Relaxed structures from a DFT study of interstitial H at the Si core of the 30° Shockley partial in SiC (F-43m)

They can include metastable forms and reference structures, such as a clean host or a free molecule. Learned potentials proposed many of the starting structures, and made any amorphous part.

The defect in the dipole's cell (C288HSi288, charge -1), relaxed in r2SCAN:
577
Lattice="16.4965 -15.1155 0.7512 15.6266 15.1155 -0.6638 0 0 12.3218" pbc="T T T"
C 9.608 7.228 -0.273
Si 20.345 5.341 -0.17
C 20.322 7.223 -0.173
Si 11.405 7.853 -0.188
Si 22.092 7.858 -0.228
C 11.425 9.744 -0.165
Si 13.273 2.824 -0.093
C 13.223 4.709 -0.143
C 18.573 4.712 -0.127
Si 15.005 5.335 -0.123
C 14.987 7.222 -0.132
Si 16.768 7.848 -0.128
C 16.772 9.735 -0.102
Si 13.219 10.37 -0.104
Si 18.548 10.36 -0.122
C 18.569 12.246 -0.069
Si 11.667 0.299 0.039
C 13.271 12.26 -0.031
Si 15.067 12.897 -0.014
C 9.973 -0.363 0.114
Si 9.987 -2.253 0.229
Si 20.629 -2.189 0.175
C 22.52 -5.334 0.315
C 24.327 -2.754 0.324
Si 8.252 -4.817 0.367
Si 24.317 -4.673 0.383
C 8.272 -2.995 0.361
C 6.462 -5.392 0.453
Si 4.705 -2.235 0.549
Si 26.17 -2.172 0.667
C 4.736 -0.338 0.659
Si 3.048 0.318 0.746
C 31.69 -0.323 0.849
Si 29.933 0.314 0.907
C 3.237 2.209 0.915
C 26.406 -0.316 1.014
Si 5.057 2.82 0.975
Si 26.528 2.896 1.146
C 5.098 4.713 1.058
C 26.552 4.773 1.172
Si 6.903 5.32 1.189
Si 8.708 7.875 1.24
C 7.368 -0.502 1.26
C 8.784 2.145 1.317
C 24.768 2.392 1.272
C 10.525 4.701 1.327
Si 22.997 5.387 1.288
C 22.982 7.258 1.296
Si 24.742 0.534 1.372
Si 10.565 2.809 1.383
Si 21.283 2.836 1.394
C 15.904 4.709 1.425
C 21.237 4.724 1.36
Si 12.314 5.333 1.38
Si 17.68 5.336 1.413
C 12.305 7.223 1.366
C 17.658 7.221 1.406
Si 19.434 7.847 1.378
Si 14.093 7.85 1.406
C 14.107 9.74 1.435
C 19.43 9.729 1.399
Si 15.892 10.368 1.45
C 23.085 -0.322 1.469
Si 19.601 0.317 1.544
C 14.18 2.194 1.47
C 19.519 2.203 1.459
Si 15.953 2.823 1.47
C 15.935 12.258 1.513
Si 17.72 12.893 1.499
C 12.523 -0.326 1.618
C 17.841 -0.319 1.579
Si 9 0.268 1.57
Si 14.279 0.308 1.58
C 14.403 -12.904 1.696
Si 16.183 -12.274 1.674
C 16.231 -10.383 1.732
Si 18.016 -9.756 1.743
Si 16.219 -4.72 1.737
C 16.171 -2.835 1.686
Si 12.608 -2.211 1.705
Si 17.942 -2.203 1.681
Si 12.691 -9.736 1.782
C 12.693 -7.854 1.798
C 18.031 -7.865 1.765
Si 14.465 -7.232 1.766
Si 19.819 -7.238 1.799
C 14.446 -5.347 1.752
C 19.81 -5.349 1.778
Si 10.887 -4.736 1.816
Si 21.598 -4.71 1.826
C 10.854 -2.853 1.78
C 21.556 -2.826 1.758
Si 7.358 -2.304 1.841
Si 23.336 -2.151 1.772
C 23.415 -7.886 1.918
Si 9.135 -7.249 1.898
C 9.123 -5.379 1.91
C 25.22 -5.331 1.963
Si 5.575 -4.765 2.009
C 5.589 -2.893 2.038
Si 27.028 -4.73 2.117
Si 5.797 0.273 2.115
C 27.073 -2.848 2.202
Si 28.887 -2.215 2.272
C 2.192 -0.327 2.28
Si 0.443 0.313 2.333
C 29.054 -0.324 2.435
Si 27.312 0.313 2.528
C 5.988 2.153 2.505
C 27.387 2.222 2.654
Si 25.66 5.383 2.732
Si 7.816 2.745 2.78
Si 23.905 2.94 2.829
C 7.813 4.664 2.766
C 23.876 4.802 2.817
Si 9.606 5.321 2.84
C 9.608 7.227 2.807
C 22.171 2.223 2.934
C 13.219 4.705 2.938
Si 20.346 5.344 2.909
C 14.988 7.222 2.948
C 20.324 7.228 2.906
Si 11.404 7.853 2.894
Si 22.095 7.866 2.852
C 11.423 9.746 2.919
Si 22.249 0.328 3.023
C 11.482 2.183 2.965
C 16.857 2.196 3.02
Si 13.266 2.818 2.989
Si 18.624 2.828 2.994
C 18.575 4.714 2.952
Si 15.003 5.334 2.957
Si 16.77 7.85 2.952
C 16.778 9.738 2.978
Si 13.216 10.371 2.979
Si 18.558 10.365 2.958
C 18.601 12.257 3.01
C 15.19 -0.321 3.125
C 20.493 -0.309 3.107
Si 11.583 0.301 3.132
Si 16.946 0.31 3.105
C 13.263 12.26 3.055
Si 15.058 12.897 3.07
C 17.06 -12.905 3.204
Si 18.855 -12.276 3.215
C 13.51 -2.841 3.244
C 18.854 -2.832 3.245
Si 15.271 -2.206 3.214
C 9.789 -0.343 3.215
Si 13.529 -12.269 3.259
C 13.57 -10.376 3.306
C 18.905 -10.384 3.284
Si 15.346 -9.751 3.283
Si 20.701 -9.762 3.339
C 15.355 -7.861 3.302
Si 17.135 -7.235 3.301
C 11.785 -5.357 3.341
C 17.12 -5.347 3.286
Si 13.551 -4.724 3.293
Si 18.902 -4.718 3.301
Si 9.943 -2.22 3.314
Si 20.633 -2.191 3.257
C 10.032 -7.865 3.411
C 20.721 -7.866 3.354
Si 11.801 -7.237 3.35
Si 22.516 -7.237 3.429
C 22.522 -5.331 3.395
C 24.332 -2.752 3.405
C 6.454 -5.373 3.535
Si 8.217 -4.737 3.453
Si 24.318 -4.673 3.464
C 8.178 -2.818 3.453
Si 4.767 -2.244 3.625
Si 26.177 -2.18 3.734
C 4.948 -0.35 3.716
Si 3.146 0.302 3.81
C 31.663 -0.324 3.94
Si 24.766 0.533 3.875
Si 29.912 0.315 3.999
C 3.261 2.197 3.99
Si 5.072 2.81 4.048
C 26.413 -0.317 4.054
C 5.104 4.708 4.131
Si 26.536 2.896 4.226
C 24.786 2.34 4.345
C 26.551 4.77 4.252
Si 6.906 5.319 4.265
Si 8.708 7.875 4.32
C 8.75 2.126 4.416
C 10.517 4.691 4.41
C 21.234 4.727 4.441
Si 22.995 5.387 4.372
C 12.303 7.219 4.446
C 22.981 7.258 4.376
C 14.182 2.194 4.547
C 19.514 2.204 4.539
Si 10.552 2.795 4.47
Si 15.954 2.823 4.548
Si 21.275 2.841 4.475
C 15.904 4.709 4.504
Si 12.311 5.328 4.462
Si 17.679 5.336 4.493
C 17.657 7.22 4.487
Si 14.092 7.848 4.486
Si 19.433 7.845 4.459
C 14.107 9.738 4.514
C 19.428 9.726 4.483
Si 15.893 10.367 4.528
C 23.199 -0.275 4.581
Si 14.282 0.307 4.641
Si 19.596 0.318 4.629
C 15.937 12.257 4.588
Si 17.722 12.894 4.571
C 12.53 -0.329 4.665
C 17.838 -0.318 4.661
C 14.399 -12.903 4.781
Si 16.179 -12.272 4.757
C 16.23 -10.381 4.814
Si 18.015 -9.752 4.824
C 18.032 -7.861 4.845
Si 14.464 -7.232 4.848
C 14.445 -5.347 4.835
Si 16.219 -4.72 4.819
C 10.854 -2.858 4.835
C 16.17 -2.835 4.769
C 21.573 -2.81 4.838
Si 12.608 -2.214 4.772
Si 17.941 -2.203 4.762
Si 8.927 0.261 4.822
Si 12.692 -9.737 4.863
C 12.692 -7.855 4.881
Si 19.821 -7.234 4.88
C 19.814 -5.342 4.859
Si 10.887 -4.739 4.883
Si 21.605 -4.701 4.906
Si 23.365 -2.131 4.866
C 23.416 -7.887 4.997
Si 9.135 -7.252 4.958
C 9.124 -5.383 4.955
C 25.219 -5.331 5.044
Si 5.572 -4.77 5.101
Si 7.335 -2.297 5.103
Si 27.023 -4.724 5.2
C 5.576 -2.901 5.151
C 27.06 -2.833 5.288
C 2.204 -0.325 5.326
Si 28.873 -2.208 5.357
Si 0.451 0.313 5.39
Si 5.72 0.29 5.369
C 28.999 -0.315 5.526
Si 27.229 0.334 5.616
C 5.956 2.177 5.604
C 7.34 -0.49 5.682
C 27.377 2.228 5.738
C 7.807 4.672 5.848
Si 25.654 5.382 5.812
Si 7.797 2.76 5.871
Si 23.903 2.895 5.89
C 23.879 4.776 5.889
Si 9.605 5.323 5.921
C 9.608 7.228 5.887
Si 22.091 7.859 5.932
C 11.499 2.184 6.044
C 22.162 2.223 6.008
C 13.223 4.708 6.018
C 18.571 4.712 6.033
Si 15.005 5.335 6.038
Si 20.342 5.342 5.989
C 14.987 7.221 6.029
C 20.321 7.224 5.987
Si 16.768 7.848 6.032
Si 11.404 7.854 5.973
C 11.424 9.747 5.996
Si 18.549 10.359 6.039
Si 22.271 0.338 6.087
C 16.852 2.195 6.101
Si 13.273 2.823 6.067
Si 18.619 2.827 6.074
C 16.772 9.734 6.059
Si 13.219 10.371 6.057
C 18.57 12.245 6.092
C 13.267 12.261 6.13
Si 15.065 12.897 6.147
C 15.171 -0.321 6.206
C 20.503 -0.303 6.173
Si 11.666 0.299 6.2
Si 16.933 0.309 6.184
C 17.065 -12.906 6.28
Si 13.524 -12.271 6.342
Si 18.859 -12.277 6.29
C 13.498 -2.837 6.325
C 18.856 -2.831 6.324
Si 15.264 -2.206 6.294
Si 20.635 -2.185 6.334
C 9.973 -0.363 6.275
C 13.567 -10.378 6.388
C 18.907 -10.385 6.359
Si 15.344 -9.752 6.364
Si 20.703 -9.767 6.415
C 15.355 -7.862 6.383
C 20.721 -7.869 6.433
Si 11.796 -7.234 6.431
Si 17.135 -7.235 6.382
C 11.775 -5.352 6.423
C 17.121 -5.347 6.367
Si 13.545 -4.722 6.374
Si 18.903 -4.717 6.382
Si 9.987 -2.253 6.39
C 10.022 -7.854 6.491
Si 22.516 -7.239 6.509
C 22.519 -5.333 6.477
Si 8.252 -4.817 6.527
Si 24.315 -4.677 6.546
C 8.272 -2.995 6.521
C 24.321 -2.762 6.491
C 6.462 -5.391 6.614
Si 4.706 -2.235 6.71
Si 26.146 -2.166 6.822
C 4.736 -0.338 6.821
Si 3.049 0.318 6.907
C 31.68 -0.322 7.01
C 26.297 -0.284 7.136
Si 29.919 0.315 7.065
C 3.238 2.209 7.077
Si 5.058 2.82 7.136
C 5.098 4.713 7.219
Si 26.516 2.888 7.301
C 26.543 4.764 7.332
Si 6.904 5.32 7.349
C 7.368 -0.503 7.421
C 24.749 2.345 7.416
Si 22.994 5.386 7.443
Si 8.708 7.874 7.401
C 8.785 2.145 7.478
Si 10.565 2.809 7.544
C 10.525 4.701 7.488
C 21.233 4.727 7.52
Si 12.314 5.333 7.541
C 12.305 7.223 7.526
C 22.981 7.257 7.454
Si 19.434 7.847 7.539
C 23.087 -0.312 7.635
C 14.18 2.193 7.631
C 19.512 2.204 7.617
Si 15.953 2.823 7.63
Si 21.273 2.84 7.553
C 15.903 4.708 7.586
Si 17.679 5.336 7.574
C 17.658 7.221 7.567
Si 14.093 7.85 7.566
C 14.107 9.74 7.595
C 19.431 9.729 7.561
Si 15.892 10.368 7.61
C 17.834 -0.32 7.734
Si 9 0.268 7.731
Si 14.278 0.308 7.74
Si 19.591 0.317 7.697
C 15.935 12.258 7.673
Si 17.72 12.893 7.659
Si 16.182 -12.275 7.836
C 16.169 -2.836 7.846
Si 17.94 -2.204 7.84
C 12.523 -0.326 7.778
Si 24.721 0.531 7.826
C 14.401 -12.904 7.859
C 16.23 -10.383 7.894
Si 18.016 -9.756 7.904
Si 12.686 -9.741 7.943
C 18.031 -7.866 7.926
Si 14.462 -7.234 7.927
C 14.444 -5.349 7.913
C 19.809 -5.348 7.94
Si 16.218 -4.721 7.898
C 10.853 -2.854 7.941
C 21.554 -2.823 7.921
Si 12.608 -2.211 7.866
Si 23.334 -2.153 7.94
C 12.689 -7.858 7.959
Si 19.819 -7.238 7.96
Si 10.886 -4.737 7.977
Si 21.597 -4.71 7.988
Si 7.358 -2.304 8.002
C 23.415 -7.887 8.079
Si 9.134 -7.25 8.057
C 9.123 -5.38 8.07
C 25.22 -5.333 8.124
Si 5.575 -4.765 8.169
C 5.589 -2.892 8.199
Si 27.024 -4.723 8.276
Si 5.798 0.273 8.276
C 27.064 -2.834 8.357
Si 28.879 -2.214 8.431
C 2.191 -0.327 8.44
Si 0.442 0.314 8.491
C 29.023 -0.321 8.587
Si 27.277 0.321 8.685
C 5.989 2.153 8.666
C 27.375 2.224 8.812
Si 7.816 2.745 8.941
C 7.813 4.663 8.927
Si 25.657 5.381 8.895
Si 23.888 2.946 8.974
C 23.87 4.805 8.971
Si 9.607 5.321 9.001
C 9.608 7.227 8.968
Si 22.095 7.866 9.011
C 11.482 2.183 9.127
C 22.157 2.219 9.089
C 13.22 4.705 9.098
C 18.574 4.713 9.113
Si 15.004 5.334 9.119
Si 20.345 5.344 9.071
C 14.988 7.222 9.109
C 20.324 7.228 9.067
Si 16.77 7.849 9.113
Si 11.404 7.855 9.053
C 11.422 9.748 9.076
C 16.778 9.738 9.139
Si 13.216 10.372 9.138
Si 18.558 10.365 9.119
Si 22.204 0.319 9.168
C 16.856 2.196 9.181
Si 13.267 2.818 9.15
Si 18.622 2.828 9.155
C 13.262 12.262 9.211
C 18.601 12.257 9.17
Si 15.057 12.897 9.228
C 15.187 -0.322 9.285
C 20.459 -0.311 9.258
Si 11.584 0.301 9.293
Si 16.942 0.309 9.264
C 17.06 -12.905 9.365
Si 13.522 -12.27 9.418
Si 18.854 -12.276 9.375
C 18.905 -10.385 9.445
Si 15.343 -9.752 9.443
C 17.117 -5.349 9.447
C 13.509 -2.842 9.405
C 18.847 -2.836 9.405
Si 15.27 -2.207 9.374
Si 20.622 -2.193 9.419
C 9.79 -0.344 9.376
C 13.565 -10.377 9.467
Si 20.701 -9.763 9.499
C 15.353 -7.863 9.463
C 20.72 -7.867 9.515
Si 11.8 -7.238 9.512
Si 17.133 -7.237 9.462
C 11.784 -5.358 9.502
Si 13.55 -4.725 9.454
Si 18.899 -4.721 9.463
Si 9.943 -2.22 9.475
C 10.03 -7.866 9.571
Si 22.516 -7.238 9.59
C 22.52 -5.333 9.557
Si 8.217 -4.737 9.614
Si 24.318 -4.676 9.625
C 8.179 -2.818 9.613
C 24.328 -2.757 9.565
C 6.454 -5.373 9.695
Si 4.767 -2.244 9.785
Si 26.174 -2.179 9.904
C 4.948 -0.35 9.876
Si 3.146 0.302 9.969
C 31.659 -0.324 10.093
C 3.261 2.197 10.15
C 26.412 -0.32 10.234
Si 29.908 0.316 10.153
Si 5.072 2.809 10.209
Si 24.739 0.532 10.286
C 5.104 4.708 10.292
Si 26.526 2.897 10.385
C 26.55 4.772 10.414
Si 6.906 5.319 10.426
C 24.767 2.382 10.486
Si 22.993 5.391 10.532
C 22.981 7.26 10.535
Si 8.708 7.875 10.481
C 8.75 2.126 10.577
Si 10.552 2.795 10.631
Si 21.277 2.837 10.638
C 10.517 4.691 10.571
C 21.234 4.725 10.603
Si 12.311 5.328 10.622
C 12.303 7.22 10.606
C 17.658 7.22 10.648
Si 14.092 7.849 10.646
Si 19.433 7.845 10.62
C 19.428 9.726 10.645
C 23.1 -0.314 10.684
C 14.182 2.193 10.709
C 19.513 2.203 10.701
Si 15.955 2.823 10.71
C 15.904 4.708 10.666
Si 17.68 5.336 10.655
C 14.107 9.738 10.674
Si 15.893 10.368 10.689
C 15.936 12.258 10.747
Si 17.722 12.894 10.731
C 12.53 -0.329 10.826
C 17.829 -0.32 10.822
Si 14.283 0.307 10.803
Si 19.584 0.316 10.79
C 14.394 -12.903 10.938
Si 16.177 -12.273 10.916
C 16.168 -2.836 10.93
Si 12.608 -2.214 10.933
Si 17.937 -2.205 10.923
C 16.228 -10.382 10.974
Si 18.013 -9.753 10.985
Si 12.69 -9.737 11.025
C 12.691 -7.854 11.042
C 18.03 -7.864 11.006
Si 14.463 -7.232 11.009
Si 19.818 -7.237 11.041
C 14.444 -5.348 10.996
C 19.809 -5.348 11.02
Si 10.887 -4.739 11.044
Si 16.217 -4.721 10.98
C 10.854 -2.858 10.996
C 21.558 -2.823 11
Si 23.343 -2.143 11.013
Si 8.927 0.261 10.983
Si 9.135 -7.252 11.119
C 9.124 -5.383 11.116
Si 21.599 -4.709 11.068
C 23.416 -7.887 11.157
C 25.22 -5.332 11.204
Si 5.572 -4.77 11.262
C 5.576 -2.902 11.312
Si 7.335 -2.297 11.264
Si 27.025 -4.727 11.361
C 27.066 -2.84 11.448
Si 28.879 -2.21 11.517
C 2.204 -0.325 11.484
Si 0.45 0.314 11.547
Si 5.72 0.29 11.529
C 29.024 -0.317 11.684
C 7.339 -0.49 11.843
Si 27.263 0.322 11.788
C 5.956 2.177 11.765
C 27.373 2.225 11.897
H 24.713 0.54 12.036
Si 7.796 2.76 12.032
C 7.807 4.672 12.009
Si 25.656 5.387 11.976
Si 23.909 2.916 12.058
C 23.876 4.792 12.052
Si 9.604 5.323 12.082
Si 22.25 0.321 12.239
C 11.499 2.184 12.205
C 22.172 2.214 12.169
Si 18.622 2.826 12.237
C 20.486 -0.307 12.334
Si 16.935 0.309 12.348
C 16.854 2.195 12.263
C 17.063 -12.906 12.438
Si 18.859 -12.277 12.45
C 15.172 -0.321 12.369
Si 13.521 -12.271 12.501
C 13.567 -10.378 12.548
C 18.907 -10.386 12.52
Si 15.344 -9.752 12.525
C 15.355 -7.863 12.544
Si 17.134 -7.236 12.543
C 17.119 -5.349 12.528
Si 13.546 -4.721 12.535
Si 18.901 -4.72 12.543
C 13.499 -2.836 12.486
C 18.852 -2.834 12.485
Si 15.264 -2.206 12.456
Si 20.703 -9.767 12.576
C 20.721 -7.87 12.594
Si 11.797 -7.232 12.593
C 11.776 -5.35 12.584
C 10.023 -7.851 12.653
Si 22.516 -7.239 12.67
